Calculated properties

crystal; symmetry; method; result
La5Co2Ge; Fmmm; DFT-LDA; density of states within about 0.4 eV of the Fermi level 0.963 states/eV per atom
NiAgCu2In2; P3m1; HISS; theoretical band gap 0.00 eV